Computed values

Formula; Space group; Theory; Formation energy [eV per atom]
cubic perovskite RbPaO₃; -; r2SCAN meta-GGA; -3.36
ThRu₂GeP; No. 107; r2SCAN meta-GGA; -0.95